formula, space group, case, theory, volume [Å³/atom]
Hg2GeSiAs4, I-4, -1% uniaxial strain along [001], DFT (r2SCAN), 24.7
Sr6SnPbNF, F-43m, -, DFT-PBEsol, 27.7